- Sc4Te5S (C2/m, No. 12), evaluated at temperature T = 300 K: r2SCAN+rVV10 (remark: metallic, and in good metals electrons carry most of the heat; the lattice part leaves out scattering by electrons, so may be too high) κ_lat 2.5 W/mK, isotope-pure lattice thermal conductivity (LTC) 2.5 W/mK, lattice thermal conductivity at a crystallite size of 100 nm 1.7 W/mK, lattice component of thermal diffusivity 1.7 mm²/s, volumetric heat capacity at constant volume 1.43 MJ/(m³ K), anharmonic phonon linewidth as a percentage of phonon frequency (weighted by heat capacity) 2.3